| compound | symmetry | system | method | result |
|---|---|---|---|---|
| LaCu3O6 | No. 164 | - | r²SCAN | D_calc 5.54 g cm⁻³; energy relative to competing phases 92 meV/atom; cohesive energy (E_coh) 4.63 eV per atom |
| MnAg6O2 | No. 164 | - | r²SCAN+rVV10 | D_calc 9.20 g cm⁻³; cohesive energy (E_coh) 3.78 eV per atom; density of states at the Fermi level 0.32 per eV per atom |
| TiVGa | No. 194 | - | GGA-PBEsol | D_calc 6.50 g cm⁻³; energy relative to competing phases 20 meV/atom; density of states at the Fermi level 0.51 per eV per atom |
| SrGaSn5 | R-3m | - | r²SCAN | D_calc 5.42 g cm⁻³; energy relative to competing phases 61 meV/atom; cohesive energy (E_coh) 3.21 eV per atom; density of states at the Fermi level 0.15 per eV per atom |
| ZnGa2SiS6 | No. 43 | - | r²SCAN+rVV10 | D_calc 3.39 g cm⁻³; energy relative to competing phases 22 meV/atom; cohesive energy (E_coh) 3.93 eV per atom |
| Y2Mg2O5 | No. 58 | - | r²SCAN | D_calc 4.31 g cm⁻³; energy relative to competing phases 102 meV/atom; cohesive energy (E_coh) 6.24 eV per atom |
| Ge3Se4 | No. 166 | non-spin-polarized | r²SCAN+rVV10 | D_calc 5.73 g cm⁻³; cohesive energy (E_coh) 3.48 eV per atom; density of states at the Fermi level 0.352 per eV per atom |
| MnFeO2(OH) | No. 58 | - | r²SCAN+U+rVV10 | D_calc 4.61 g cm⁻³; energy relative to competing phases 51 meV/atom |
| BaMo2O6 | No. 15 | - | r²SCAN+rVV10 | D_calc 6.14 g cm⁻³; energy relative to competing phases 41 meV/atom; cohesive energy (E_coh) 6.02 eV per atom |
| ScInN | No. 129 | - | r²SCAN | D_calc 5.69 g cm⁻³; energy relative to competing phases 221 meV/atom; cohesive energy (E_coh) 4.97 eV per atom; density of states at the Fermi level 0.23 per eV per atom |
| Nb6GaC4 | Cmcm | - | r²SCAN | D_calc 7.85 g cm⁻³; energy relative to competing phases 17 meV/atom; cohesive energy (E_coh) 7.18 eV per atom; density of states at the Fermi level 0.35 per eV per atom |
| Cu2MnTiO6 | No. 164 | - | r²SCAN+U | D_calc 4.36 g cm⁻³; energy relative to competing phases 234 meV/atom; density of states at the Fermi level 0.38 per eV per atom |